With r2SCAN, we obtain for BaPd2SnSb (space group No. 129) a partial DOS of Ba 5d states at E_F per eV and Ba atom of 0.49, a partial DOS of Pd 4d states at E_F per eV and Pd atom of 0.31, a partial DOS of Sn 5s states at E_F per eV and Sn atom of 0.071, a partial DOS of Sn 5p states at E_F per eV and Sn atom of 0.44, a partial DOS of Sb 5s states at E_F per eV and Sb atom of 0.030 and a partial DOS of Sb 5p states at E_F per eV and Sb atom of 0.66.
Calculations on YHS (space group No. 187) with r2SCAN yield a number of 4d electrons per yttrium atom in filled states of 1.9, a number of 1s electrons per hydrogen atom in filled states of 1.2, a band center ε_1s − E_VBM of occupied H states of -3.08 eV, a number of 3p electrons per sulfur atom in filled states of 4.7 and a band center ε_3p − E_VBM of occupied S states of -2.57 eV.
With r2SCAN, we obtain for YSc2Mg5 (space group I4/mmm) (remark: metallic, and in good metals electrons carry most of the heat) a bulk modulus divided by modulus of rigidity of 1.54, a speed of longitudinal sound waves of 5.76 km/s, a v_t of 3.40 km/s, an average acoustic velocity of 3.77 km/s, a Debye temperature θ_D of 389 K and a κ_ph,min of 0.84 W/mK.
Calculations on Zr4Cu3Zn (space group No. 123) with r2SCAN yield a shortest Zr–Cu distance of 2.83 Å and a shortest Zr–Zn distance of 2.86 Å.
Calculations on V2Co9Pd (space group No. 123) with r2SCAN yield a J_s of 0.89 T and a DOS spin polarization at E_F of -80 %.
Calculations on Fr2NbSCl5 (space group No. 107) with HSE06 yield a calculated minimum direct band gap of 3.14 eV, a calculated E_g (with SOC) of 3.00 eV and a calculated lowest direct energy gap with spin–orbit effects of 3.10 eV.
Calculations on BaLaPd4Sn2 (space group No. 187) with r2SCAN yield a ⟨q_Bader⟩(Ba) of 1.29 e, a ⟨q_Bader⟩(La) of 1.63 e, a ⟨q_Bader⟩(Pd) of -0.77 e and a ⟨q_Bader⟩(Sn) of 0.07 e.
With r2SCAN, we obtain for LaNi9Si2 (space group No. 141) an elastic stiffness C11 of 293 GPa, an elastic stiffness C12 of 128 GPa, an elastic stiffness C13 of 122 GPa, an elastic stiffness C33 of 284 GPa, an elastic stiffness C44 of 77.6 GPa and an elastic stiffness C66 of 82.3 GPa.
Calculations on ZrAu2Zn (space group No. 225) with r2SCAN yield a compression modulus of 146 GPa.
Calculations on La2NiRu2 (space group No. 71) with r2SCAN yield a R at λ = 450 nm of 59 %, a R at λ = 550 nm of 59 %, a R at λ = 633 nm of 58 % and a R at λ = 650 nm of 58 %.
With HSE06, we obtain for BaCrF5 (space group P212121) a calculated minimum direct band gap of 5.84 eV.
With r2SCAN+U, we obtain for Ba3Fe2Ge4O14 (space group No. 5) a shear modulus of 35.6 GPa, an E of 94.4 GPa, a transverse contraction ratio of 0.33, a mass per unit volume of 5.17 g/cc, a bulk modulus B of 88.3 GPa and a universal anisotropic index of 1.2.
With r2SCAN+rVV10, we obtain for C16H28N2O4 (space group No. 2) an energy above the convex hull of 166 meV atom⁻¹, an energy of cohesion of 4.44 eV per atom and a mass per unit volume of 1.30 g/cc.
With r2SCAN+U, we obtain for Na4LiCo3O8 (space group No. 12) a magnetic moment per atom of 0.0 μB per atom.
With r2SCAN+rVV10, we obtain for C14H12O4S (space group No. 9) a shortest C–H distance of 1.08 Å, a shortest C–O distance of 1.24 Å, a closest C–C contact distance of 1.36 Å and a shortest O–S distance of 1.43 Å.
With r2SCAN+U shifted to the HSE06 gap, we obtain for CaNi4O8 (space group No. 166) a zero-frequency electronic refractive index of 2.47, an electronic contribution to the dielectric constant of 6.09, a n(589 nm) of 2.78, a static electronic birefringence of 0.466, a birefringence at 589 nm of 0.680 and an energy at which direct absorption first reaches 1 per micrometre of 2.29 eV.
With r2SCAN, we obtain for W2Cr (space group No. 63) a calculated E_gap of 0.0 eV.
With r2SCAN, we obtain for Y2Co2NiB6 (space group Cmmm) a C_abs/V of a small sphere in water (400–700 nm) of 18 μm²/μm³ and a C_abs/V of a small sphere in water (700–1350 nm) of 4.2 μm²/μm³.
Calculations on Ac2NTeF (space group No. 119) with r2SCAN+rVV10 yield a shortest Ac–F distance of 2.51 Å, a shortest Ac–N distance of 2.51 Å and a shortest Ac–Te distance of 3.66 Å.
Calculations on Y2RuRhGe2 (space group Pmc21) with r2SCAN yield a number of 4d electrons per yttrium atom in filled states of 2.1, an occupied Y 4d band centre relative to E_F of -2.39 eV, a number of 4d electrons per ruthenium atom in filled states of 7.5, an occupied Ru 4d band centre relative to E_F of -2.16 eV, a number of 4d electrons per rhodium atom in filled states of 8.4 and an occupied Rh 4d band centre relative to E_F of -2.62 eV.
With r2SCAN+U, we obtain for orthorhombic erbium orthochromite a shear modulus of 109 GPa, an E of 279 GPa, a transverse contraction ratio of 0.28, a mass per unit volume of 8.27 g/cc, a bulk modulus B of 213 GPa and a universal anisotropic index of 0.13.
Calculations on Ni3Pt (space group No. 123) with r2SCAN yield an unscreened free-carrier plasma energy ħω_p of 6.96 eV, a smallest principal Drude plasma energy ħω_p of 6.34 eV, a Q_LSP (−ε′/ε″) at 633 nm of 0.80, a solar absorptance of an opaque sample of 26 %, a visible transmittance T_vis at a film thickness of 10 nm of 20 % and a hyperbolic bandwidth of 0.00 eV.
With r2SCAN, we obtain for Sc4FeBi (space group C2/c) a g(E_F) of 0.55 per eV per atom.
Calculations on TiBr2Cl (space group No. 38) with r2SCAN+U+rVV10 yield an energy above the convex hull of 27 meV atom⁻¹ and a mass per unit volume of 3.64 g/cc.